Computed values

Crystal & System & Method & Remark & Change in adsorption energy from the clean surface (positive if weaker) [eV] \\
\hline
MeCp-precovered Ru(0001) (1.9 ligands/nm²) with adsorbed NO & periodic surface cell of 1.59 square nanometres & rev-vdW-DF2 & this method missed its lab check on clean surfaces; the clean surface's cell may differ in width & -0.16 \\
Mo(PhEt)2 adsorbed on Mo(110) precovered with 0.6 PhEt per nm² & 1.75 nm² cell, PhEt: ethylbenzene & optB88-vdW//rev-vdW-DF2 & the same calculation in rev-vdW-DF2 missed its lab check on clean surfaces & 0.07 \\
HCOO coadsorbed with EtCp on Ir(211) (EtCp preadsorbed at 1.6 nm⁻²) & periodic surface cell of 1.82 square nanometres & rev-vdW-DF2 & this method missed its lab check on clean surfaces; the clean surface's cell may differ in width & 0.02 \\